HSE06 predicts that the (100) surface of RuCo2CuAl4 in I4/mmm (5.9 Å film) has a density of states within about 0.2 eV of the Fermi level of 0.313 states/eV per atom, a spin polarisation near the Fermi level of -4.70 % and a largest spin moment on one atom of 1.672 μB. optPBE-vdW predicts that the (100) surface of WMo8 in I4/mmm, #139 (thickness t = 9.4 Å) has a density of states within about 0.2 eV of the Fermi level of 0.966 states/eV per atom. r²SCAN gives MgRuIrGe in F-43m a density of states within about 0.2 eV of the Fermi level of 0.322 states/eV per atom and a mean Fermi velocity of 7.558 10⁵ m/s. GGA-PBEsol gives a (001) slab of Sc4TiSb5 (slab thickness ca. 14 Å, Miller indices {100} in the underlying cubic lattice, La substitution at the outermost Sc positions) a density of states within about 0.2 eV of the Fermi level of 0.450 states/eV per atom. GGA-PBEsol predicts that the (100) surface of Hf8C2N3 in C2/m, #12 (thickness t = 10.5 Å) has a density of states within about 0.2 eV of the Fermi level of 0.582 states/eV per atom. GGA-PBEsol gives the (110) surface of Co3Ni2Si5 in P4/mmm, #123 (thickness t = 5.9 Å) a density of states within about 0.2 eV of the Fermi level of 0.486 states/eV per atom. WC predicts that ScNb2Si2 in P4/mbm, #127 has a density of states within about 0.2 eV of the Fermi level of 0.470 states/eV per atom. HISS gives a (10-10) slab of Ba2LaAg6 (~7 Å slab cut parallel to {11-20} of the hexagonal parent structure, with Au occupying the outermost Ag sites) (remark: doubtful) a density of states within about 0.2 eV of the Fermi level of 0.559 states/eV per atom. r2SCAN-L predicts that the (100) surface of Hf2WIrO8 in Cmm2 (10.2 Å film) has a density of states within about 0.2 eV of the Fermi level of 0.407 states/eV per atom. r²SCAN predicts that the (110) surface of Rh2ZnB in Cmcm, #63 (thickness t = 11.2 Å) has a density of states within about 0.2 eV of the Fermi level of 0.393 states/eV per atom. HSE06 predicts that Hf2CuGa in Fm-3m, #225 has a density of states within about 0.2 eV of the Fermi level of 0.243 states/eV per atom and a mean Fermi velocity of 4.125 10⁵ m/s. LDA gives the (10-11) surface of In2Se in P-3m1, #164 (thickness t = 8.9 Å) a density of states within about 0.2 eV of the Fermi level of 0.368 states/eV per atom. r²SCAN predicts that the (110) surface of MoPt2 in Immm, #71 (thickness t = 9.0 Å) has a density of states within about 0.2 eV of the Fermi level of 0.639 states/eV per atom. r2SCAN+SOC gives the (101) surface of Mo4BSi in P4/mcc (9.2 Å film) a density of states within about 0.2 eV of the Fermi level of 0.542 states/eV per atom. r2SCAN+SOC predicts that the (100) surface of CaRuIrSi2 in I-4m2, #119 (thickness t = 8.2 Å) has a density of states within about 0.2 eV of the Fermi level of 0.523 states/eV per atom. PBEsol+SOC gives the (100) surface of VPt7 in I4/mmm, #139 (thickness t = 3.9 Å) a density of states within about 0.2 eV of the Fermi level of 1.219 states/eV per atom and a largest spin moment on one atom of 0.000 μB.